We ran DFT (r2SCAN) on an O atom (bonded to 1 Ga and 3 Zn; 2.51 Å from the defect) at interstitial H (charge -1; as H on metal; nearest metals Zn at 1.6 Å, Zn at 1.9 Å, In at 2.5 Å, Zn at 2.7 Å and In at 2.8 Å) in InGaZnO4 (amorphous, quench rate = 3 K/ps) (remark: not checked against measurements; a learned potential made the glass; usually not the lowest form at this charge; includes a lasting rearrangement of the glass; without the cell's charged background, about 0.2 eV higher per unit of positive charge; with the core hole its sign may differ) and found that its initial-state O 1s binding-energy shift (relative to its element's mean in the defect-free film) is -0.02 eV and its initial-state O 1s binding-energy shift (relative to the same atom without the defect) is -0.14 eV.